DFT results

Zr$_{5}$Te$_{4}$ in I4/m (r²SCAN geometry) was studied in HSE06 + Boltzmann transport with a constant mean free path (remark: the same calculation in r2SCAN missed its lab check; a component's sign depends on the scattering that is assumed), where its 295 K ordinary Hall coeff. (low field, B along a, − for electrons, + for holes) equals -0.659 ×10⁻¹⁰ m³/C, its weak-field ordinary Hall constant at 295 K for a c-axis field (positive if hole-like) equals 5.26 ×10⁻¹⁰ m³/C and its orientation-averaged normal Hall coefficient at 295 K (low field, negative for n-type conduction) equals 1.31 ×10⁻¹⁰ m³/C. Within r2SCAN + SOC + Boltzmann transport with a constant relaxation time, Y$_{5}$Pt$_{3}$ in P6$_{3}$/mcm (r²SCAN geometry) (remark: the same calculation in r2SCAN missed its lab check on Hall coefficients for a constant mean free path; the mean Hall coefficient's sign depends on the scattering that is assumed; so anisotropic that a polycrystal's value can lie far from the mean) is found to have a 295 K ordinary Hall coeff. (low field, B along a, − for electrons, + for holes) of 4.63 ×10⁻¹⁰ m³/C, a weak-field ordinary Hall constant at 295 K for a c-axis field (positive if hole-like) of -11.5 ×10⁻¹⁰ m³/C and an orientation-averaged normal Hall coefficient at 295 K (low field, negative for n-type conduction) of -0.742 ×10⁻¹⁰ m³/C. Within RPBE + Boltzmann transport with electron-phonon scattering, L10 NiZn (remark: the same calculation in r2SCAN missed its lab check on Hall coefficients for a constant mean free path; so anisotropic that a polycrystal's value can lie far from the mean) is found to have a 295 K ordinary Hall coeff. (low field, B along a, − for electrons, + for holes) of -0.394 ×10⁻¹⁰ m³/C, a weak-field ordinary Hall constant at 295 K for a c-axis field (positive if hole-like) of 1.16 ×10⁻¹⁰ m³/C, an orientation-averaged normal Hall coefficient at 295 K (low field, negative for n-type conduction) of 0.122 ×10⁻¹⁰ m³/C and a 295 K Hall mobility calculated from directional means (phonon scattering only) of 2.9 cm²/(V s). Within HSE06 + Boltzmann transport with a constant relaxation time, Hf3Cu4Si4 in Immm (r2SCAN structure, axes a < b < c) (remark: the same calculation in r2SCAN missed its lab check on Hall coefficients for a constant mean free path) is found to have a 295 K ordinary Hall coeff. (low field, B along a, − for electrons, + for holes) of 0.210 ×10⁻¹⁰ m³/C, an ordinary R$_{H}$ at 295 K (H ∥ b, low-field limit, negative if electron-like) of 3.37 ×10⁻¹⁰ m³/C, a weak-field ordinary Hall constant at 295 K for a c-axis field (positive if hole-like) of 7.78 ×10⁻¹⁰ m³/C and an orientation-averaged normal Hall coefficient at 295 K (low field, negative for n-type conduction) of 3.79 ×10⁻¹⁰ m³/C. SrAuIn in Pnma (r2SCAN structure, axes b < a < c) was studied in r2SCAN + Boltzmann transport with a constant relaxation time (remark: this method missed its lab check on Hall coefficients for a constant mean free path; the mean Hall coefficient's sign depends on the scattering that is assumed), where its 295 K ordinary Hall coeff. (low field, B along a, − for electrons, + for holes) equals 8.08 ×10⁻¹⁰ m³/C, its ordinary R$_{H}$ at 295 K (H ∥ b, low-field limit, negative if electron-like) equals -2.64 ×10⁻¹⁰ m³/C, its weak-field ordinary Hall constant at 295 K for a c-axis field (positive if hole-like) equals 4.08 ×10⁻¹⁰ m³/C and its orientation-averaged normal Hall coefficient at 295 K (low field, negative for n-type conduction) equals 3.17 ×10⁻¹⁰ m³/C. Within r2SCAN + Boltzmann transport with a constant mean free path, anti-Th3P4-type La$_{4}$Sb$_{3}$ (r²SCAN geometry) (remark: this method missed its lab check; without dispersion, so weakly bound layers or chains may lie too far apart; the mean Hall coefficient's sign depends on the scattering that is assumed; the bands' parts of the mean Hall coefficient nearly cancel, so unequal scattering could change even its sign) is found to have a low-field Hall coefficient R$_{0}$ at T = 295 K of -1.56 ×10⁻¹⁰ m³/C. Within HSE06 + Boltzmann transport with a constant relaxation time, Zr$_{3}$Rh$_{5}$ in Cmcm (r²SCAN geometry, b < c < a setting) (remark: the same calculation in r2SCAN missed its lab check on Hall coefficients for a constant mean free path; a component's sign depends on the scattering that is assumed) is found to have a 295 K ordinary Hall coeff. (low field, B along a, − for electrons, + for holes) of 4.97 ×10⁻¹⁰ m³/C, an ordinary R$_{H}$ at 295 K (H ∥ b, low-field limit, negative if electron-like) of 1.07 ×10⁻¹⁰ m³/C, a weak-field ordinary Hall constant at 295 K for a c-axis field (positive if hole-like) of 4.16 ×10⁻¹⁰ m³/C and an orientation-averaged normal Hall coefficient at 295 K (low field, negative for n-type conduction) of 3.40 ×10⁻¹⁰ m³/C. Within LAK + Boltzmann transport with a constant mean free path, Pt$_{5}$CdP in P4/mmm (r²SCAN geometry) (remark: the same calculation in r2SCAN missed its lab check; a component's sign depends on the scattering that is assumed) is found to have a 295 K ordinary Hall coeff. (low field, B along a, − for electrons, + for holes) of 4.88 ×10⁻¹⁰ m³/C, a weak-field ordinary Hall constant at 295 K for a c-axis field (positive if hole-like) of 2.35 ×10⁻¹⁰ m³/C and an orientation-averaged normal Hall coefficient at 295 K (low field, negative for n-type conduction) of 4.04 ×10⁻¹⁰ m³/C. BaIr$_{2}$B$_{2}$ in I4/mmm (r²SCAN geometry) was studied in r2SCAN + Boltzmann transport with a constant relaxation time (remark: this method missed its lab check on Hall coefficients for a constant mean free path), where its 295 K ordinary Hall coeff. (low field, B along a, − for electrons, + for holes) equals -10.3 ×10⁻¹⁰ m³/C, its weak-field ordinary Hall constant at 295 K for a c-axis field (positive if hole-like) equals 10.1 ×10⁻¹⁰ m³/C and its orientation-averaged normal Hall coefficient at 295 K (low field, negative for n-type conduction) equals -3.47 ×10⁻¹⁰ m³/C. Within PBEsol + Boltzmann transport with a constant mean free path, HfReSi in P-62m (r2SCAN structure) (remark: the same calculation in r2SCAN missed its lab check; so anisotropic that a polycrystal's value can lie far from the mean) is found to have a 295 K ordinary Hall coeff. (low field, B along a, − for electrons, + for holes) of 13.1 ×10⁻¹⁰ m³/C, a weak-field ordinary Hall constant at 295 K for a c-axis field (positive if hole-like) of 30.5 ×10⁻¹⁰ m³/C and an orientation-averaged normal Hall coefficient at 295 K (low field, negative for n-type conduction) of 18.9 ×10⁻¹⁰ m³/C. Within HSE06 + Boltzmann transport with a constant relaxation time, A15 Nb$_{3}$Pt (r²SCAN geometry) (remark: the same calculation in r2SCAN missed its lab check on Hall coefficients for a constant mean free path; the lattice has imaginary phonons at 295 K in one or more functionals; the mean Hall coefficient's sign depends on the scattering that is assumed) is found to have a low-field Hall coefficient R$_{0}$ at T = 295 K of 3.88 ×10⁻¹⁰ m³/C. body-centered tetragonal In (r²SCAN geometry) was studied in r2SCAN + Boltzmann transport with a constant mean free path (remark: this method missed its lab check; the mean Hall coefficient's sign depends on the scattering that is assumed; the bands' parts of the mean Hall coefficient nearly cancel, so unequal scattering could change even its sign), where its 295 K ordinary Hall coeff. (low field, B along a, − for electrons, + for holes) equals -0.334 ×10⁻¹⁰ m³/C, its weak-field ordinary Hall constant at 295 K for a c-axis field (positive if hole-like) equals 0.959 ×10⁻¹⁰ m³/C and its orientation-averaged normal Hall coefficient at 295 K (low field, negative for n-type conduction) equals 0.097 ×10⁻¹⁰ m³/C. Pt$_{3}$Sb in I4/mmm (r²SCAN geometry) was studied in LAK + Boltzmann transport with a constant relaxation time (remark: the same calculation in r2SCAN missed its lab check on Hall coefficients for a constant mean free path; so anisotropic that a polycrystal's value can lie far from the mean), where its 295 K ordinary Hall coeff. (low field, B along a, − for electrons, + for holes) equals 22.6 ×10⁻¹⁰ m³/C, its weak-field ordinary Hall constant at 295 K for a c-axis field (positive if hole-like) equals 14.3 ×10⁻¹⁰ m³/C and its orientation-averaged normal Hall coefficient at 295 K (low field, negative for n-type conduction) equals 19.8 ×10⁻¹⁰ m³/C. TaZn$_{2}$ in P6$_{3}$/mmc (r²SCAN geometry) was studied in PBEsol + Boltzmann transport with a constant mean free path (remark: the same calculation in r2SCAN missed its lab check; the mean Hall coefficient's sign depends on the scattering that is assumed), where its 295 K ordinary Hall coeff. (low field, B along a, − for electrons, + for holes) equals 8.64 ×10⁻¹⁰ m³/C, its weak-field ordinary Hall constant at 295 K for a c-axis field (positive if hole-like) equals -2.96 ×10⁻¹⁰ m³/C and its orientation-averaged normal Hall coefficient at 295 K (low field, negative for n-type conduction) equals 4.77 ×10⁻¹⁰ m³/C. 1H-CaAlSi was studied in r2SCAN + Boltzmann transport with electron-phonon scattering (remark: this method missed its lab check on Hall coefficients for a constant mean free path; the phonons aren't converged), where its 295 K ordinary Hall coeff. (low field, B along a, − for electrons, + for holes) equals 0.354 ×10⁻¹⁰ m³/C, its weak-field ordinary Hall constant at 295 K for a c-axis field (positive if hole-like) equals -2.43 ×10⁻¹⁰ m³/C, its orientation-averaged normal Hall coefficient at 295 K (low field, negative for n-type conduction) equals -0.574 ×10⁻¹⁰ m³/C and its 295 K Hall mobility calculated from directional means (phonon scattering only) equals 1.2 cm²/(V s). SrPtIn$_{2}$ in Cmcm (r²SCAN geometry, a < c < b setting) was studied in r2SCAN + SOC + Boltzmann transport with a constant relaxation time (remark: the same calculation in r2SCAN missed its lab check on Hall coefficients for a constant mean free path), where its 295 K ordinary Hall coeff. (low field, B along a, − for electrons, + for holes) equals -4.66 ×10⁻¹⁰ m³/C, its ordinary R$_{H}$ at 295 K (H ∥ b, low-field limit, negative if electron-like) equals 3.01 ×10⁻¹⁰ m³/C, its weak-field ordinary Hall constant at 295 K for a c-axis field (positive if hole-like) equals 0.006 ×10⁻¹⁰ m³/C and its orientation-averaged normal Hall coefficient at 295 K (low field, negative for n-type conduction) equals -0.550 ×10⁻¹⁰ m³/C.